Calculated properties

When the reactant complex of the gas-phase abstraction Mo(PhEt)2 + H → Mo(cyclo[C(CH2CH2)CHCHCHCHCH])(PhEt) + H2 (doublet; PhEt: ethylbenzene) is calculated with ωB97M-V//ωB97X-D3(BJ) (remark: not checked against measurements), the enthalpy at 298 K relative to the separated reactants is 0.5 kJ/mol. When amorphous Cu50Ta50 with one Cu atom replaced by Al (mean value over the sites sampled) is calculated with RPBE on r2SCAN geometries (remark: the same calculation in r2SCAN missed its lab check; a learned potential made the glass; only 2 sites gave a value; sites were chosen for an easy hop of the host's atom), the activation energy of the vacancy hop relative to Cu's own (barrier difference less binding) is -0.17 eV. We ran PBEsol on Y,Ce-codoped polar orthorhombic (Pca2_1) ZrO2 with Y on 6.25% and Ce on 3.12% of the cation sites and compensating vacancies on 1.56% of the O sites (zero external stress, one Zr29Y2CeO63 SQS supercell, one domain, index 1 for the long axis and 3 for the polar axis, pointing along P relative to fluorite) (remark: not checked against measurements) and found that its piezoelectric constant e33 is -1.34 C/m², its piezoelectric constant e31 is -1.00 C/m², its piezoelectric constant e32 is -1.63 C/m², its piezoelectric constant e15 is -0.12 C/m² and its piezoelectric constant e24 is 0.78 C/m². When an isolated pair of neutral Kr and Ir atoms (lowest electronic state found, classical scattering by the repulsive part of the potential, by centre-of-mass energy) is calculated with scalar-relativistic CCSD(T) (remark: not checked against measurements; less sure, as one determinant describes the pair poorly), the momentum-transfer cross section (at 100 eV) is 4.97 Å², the momentum-transfer cross section (at 300 eV) is 3.25 Å², the momentum-transfer cross section (at 1000 eV) is 1.86 Å² and the momentum-transfer cross section (at 3000 eV) is 1.02 Å². We ran optB88-vdW//rev-vdW-DF2 on CH3CH2CHCH2 on the silicon-terminated PtSi(011) surface, Miller index referred to axes b < a < c (remark: the same calculation in rev-vdW-DF2 missed its lab check) and found that its adsorption energy (negative if bound) is -1.83 eV and its formation energy (against CH4(g) and H2(g)) is 1.61 eV. We ran PBEsol on the 180° domain wall on (10-10) in wurtzite ZnO (the zigzag inversion boundary IDB*, at +1% biaxial strain across the polar axis) (remark: not checked against measurements) and found that its wall energy is 150.5 mJ/m², its barrier for the whole wall to move one step is 199.6 mJ/m² and its change in polarization across the wall is 162.2 μC/cm². When the first intermediate in the aqueous cleavage of the Ge-Ge bond of Ge(SiH3)2(OH)-GeH3 (a cluster model of SiGe) by OH⁻ (3 further explicit waters, etchant at 1 mol/L, associative path; at this point: adduct) is calculated with ωB97M-V/SMD//B3LYP-D4, the Ge-Ge Wiberg bond order (bond to the leaving group) is 0.96, the intrinsic atomic orbital charge on the central Ge is 0.37 e and the intrinsic atomic orbital charge on the leaving Ge is 0.25 e. We ran RPBE on a fully strained (unrelaxed in-plane) epitaxial V layer on Ir(111) (remark: the same calculation in r2SCAN+rVV10 missed its lab check on wetting) and found that its energy per atom to add monolayer 1 from the unstrained bulk metal (negative if it wets) is -0.19 eV, its energy per atom to add monolayer 2 from the unstrained bulk metal is -0.12 eV, its energy per atom to add monolayer 3 from the unstrained bulk metal is 0.09 eV, its change in surface energy from the first monolayer, against the bulk metal is -0.46 J/m², its binding energy per atom of the first monolayer against free atoms (positive if bound) is 5.02 eV and its energy per atom to bury the first monolayer under the substrate's top layer is -1.17 eV. When the reaction O-H* + MoO2Br2 → O-MoO2Br* + HBr on amorphous SiO2 with 4.1 OH/nm² (1.45 nm² surface unit cell, gas-phase pressure of 10 Pa) is calculated with transition-state theory on optB88-vdW//r2SCAN+rVV10 (remark: not checked against measurements; one patch of a glass that a learned potential made; the slab has a lower form), the Arrhenius activation energy of desorption of the gaseous product (250 °C) is 0.31 eV and the log10 of the rate constant of desorption of the gaseous product in s⁻¹ (250 °C) is 11.9. When V_O+NH near the interface of amorphous Al2O3 on amorphous InGaZnO4 (distance from interface 1 into the amorphous Al2O3: 2.0 Å) is calculated with HSE06 (remark: one site in one model; a lower structure may be missing; includes a wider rearrangement of the stack; not checked against measurements), the binding energy (positive if bound) relative to a free NH radical (charge +2 before and after) is 2.87 eV, the binding energy (positive if bound) relative to a free NH radical (Fermi level at the VBM of amorphous InGaZnO4) is 4.14 eV and the binding energy (positive if bound) relative to a free NH radical (Fermi level at mid-gap of amorphous InGaZnO4) is 2.87 eV. We ran r2SCAN-D4//ωB97X-D3(BJ) on the gas-phase dissociative electron attachment e⁻ + tBuNHNH2 → tBu⁻ + N2H3 (parent molecule: tert-butylhydrazine) (remark: not checked against measurements) and found that its thermochemical threshold energy at 0 K is 2.53 eV. When an O atom (of a hydroxyl; neighbours In at 2.14 Å (which has 6 O), In at 2.17 Å (5 O); H at 0.967 Å; 0.97 Å from the defect) at interstitial H (charge +1; as a hydroxyl; nearest metals In at 2.6 Å, In at 2.7 Å, Ga at 3.0 Å, Ga at 3.1 Å and Zn at 3.1 Å) in amorphous InGaZnO4 of low density (5.24 g/cm³) is calculated with HSE06 ΔSCF on r2SCAN geometries (remark: a learned potential made the glass; without the cell's charged background, about 0.2 eV higher per unit of positive charge), the core-level O 1s binding-energy shift (relative to its element's mean in the defect-free film) is 1.19 eV.